Simulation summary

orthorhombic LiYGeSe$_{4}$ (0 1 0) (Pnma)
functional: r2SCAN+rVV10
remark: perhaps lowered by a distortion
γ$_{surf}$: 0.7 J m-2

Ca4Rh3H12 (Im-3m), (100) surface
functional: r²SCAN
γ$_{surf}$: 1.1 J m-2